DFT-PBEsol run on Mg2Cd3Zn3O8 [P3m1] (remark: doubtful: the gap is so narrow that the bands may be inverted) finished: directionally averaged hole effective mass (harmonic mean) = 0.561 m_e
rVV10 run on Ca2SnGeF8 [P4mm] (remark: doubtful) finished: directionally averaged hole effective mass (harmonic mean) = 6.985 m_e
DFT-PBEsol run on MoO3, sheet, +1.5% biaxial strain in its plane finished: directionally averaged hole effective mass (harmonic mean) = 1.225 m_e, strain energy = 3.503 meV/atom, mean in-plane 2D stress (positive = tensile) = 2.352 N/m
DFT (LDA) run on potassium azide [No. 123] finished: directionally averaged hole effective mass (harmonic mean) = 1.620 m_e, c11 = 52.44 GPa, c12 = 9.65 GPa, c13 = 18.28 GPa, c33 = 119.5 GPa
DFT-r2SCAN run on SeMoO₆ [No. 65] (remark: doubtful) finished: directionally averaged hole effective mass (harmonic mean) = 1.944 m_e
DFT-PBE run on cesium lead tin bromide CsPbSnBr₅ [No. 69] finished: directionally averaged hole effective mass (harmonic mean) = 1.841 m_e
DFT-PBEsol run on Ba3SrTa2O9 [P-3m1], +1.6% biaxial strain in the (11-20) plane, other dimensions held finished: directionally averaged hole effective mass (harmonic mean) = 1.832 m_e, ⟨σ_∥⟩ (tension positive) = 3.266 GPa
DFT-PBE run on gallium scandium oxide Ga₃ScO₆ [No. 155] (remark: doubtful) finished: directionally averaged hole effective mass (harmonic mean) = 2.916 m_e
DFT-PBEsol run on Ni₄TiSiO₈ [No. 216] finished: directionally averaged hole effective mass (harmonic mean) = 1.613 m_e, G_Hill = 68.47 GPa, Hill Young's modulus E_H = 185.1 GPa, c11 = 308.1 GPa, c12 = 158.7 GPa, c44 = 64.60 GPa
DFT-PBE run on SiGe [No. 15], at 0.5 GPa finished: directionally averaged hole effective mass (harmonic mean) = 0.141 m_e
PBE+D3 run on Ga₆SeS₅ [No. 8] finished: directionally averaged hole effective mass (harmonic mean) = 0.358 m_e
PBE+D3(BJ) run on wurtzite cadmium selenide [No. 186] finished: directionally averaged hole effective mass (harmonic mean) = 0.199 m_e; vs experimental value: hole mass = 0.6 m_e (density-of-states)
DFT-PBE run on platinum palladium sulfide PtPdS₄, ultrathin sheet, -3% biaxial strain in its plane (remark: doubtful) finished: directionally averaged hole effective mass (harmonic mean) = 2.242 m_e
DFT-r2SCAN run on vacancy-ordered double perovskite cesium hexachlorotellurate, -2% biaxial strain in the (001) plane (remark: doubtful) finished: directionally averaged hole effective mass (harmonic mean) = 1.951 m_e
DFT-PBEsol run on zirconium germanate [No. 115] (remark: doubtful) finished: directionally averaged hole effective mass (harmonic mean) = 1.469 m_e
DFT-PBE run on SnSi2O6 [C222] (remark: doubtful) finished: directionally averaged hole effective mass (harmonic mean) = 1.984 m_e